Calculated properties

We ran PBEsol on PbGe₂Si₅ (space group Cm) (lattice parameters set to Sn₂PbSi₅ values) (remark: without LO-TO splitting) and found that its ω_max(Γ) is 425 cm^-1. We ran HSE06 on As₂SiO₅ (space group Cmc2₁) (remark: doubtful: this method may have relaxed the cell to another structure than the given one) and found that its cell volume per atom is 15 Å^3/atom. When Sc₃GeSe₂ (space group Immm) (-3% strain applied along the [100] axis) is calculated with r²SCAN (remark: without LO-TO splitting), the ω_max(Γ) is 269 cm^-1. We ran LDA on KNaCdTe₂ (space group I-4m2) and found that its elastic stiffness coefficient c13 is 15.73 GPa, its elastic stiffness coefficient c33 is 53.09 GPa, its elastic stiffness coefficient c44 is 3.22 GPa and its Hill-averaged Poisson ratio is 0.362. When Al2CO (space group I-42d) is calculated with PBEsol, the cell volume per atom is 11 Å^3/atom. When B1 MgO (+2% strain along the [001] axis, no transverse cell relaxation) is calculated with evGW0@r²SCAN, the theoretical smallest valence-to-conduction band gap at the same k-point is 7.907 eV. As measured, unstrained MgO (Fm-3m) has a band gap of 7.6 eV. We ran MS-PBEl on Zr₄PtCu (space group I422) and found that its theoretical electronic band gap is 0.0 eV. When Pt3Pd (space group I4/mmm) (+1.5% biaxial strain in the (001) plane) is calculated with HSE06, the cell volume per atom is 15 Å^3/atom. We ran PBEsol on CuRh₂Zn (space group I-4m2) (remark: without LO-TO splitting) and found that its ω_max(Γ) is 238 cm^-1. We ran PBEsol on AlP (space group P4₂/mnm) (+1.5% equibiaxial strain in (100)) and found that its cell volume per atom is 22 Å^3/atom. When MnCoZn₄ (space group P4/mmm) (-3% strain applied along the [100] axis) is calculated with HSE06, the magnetic moment is 1.0 μB/atom. We ran vdW-DF-C09 on MgLaAu₂Zn₂ (space group P-3m1) and found that its D(E) averaged from about 0.2 eV below to about 0.2 eV above EF is 0.556 states/eV per atom.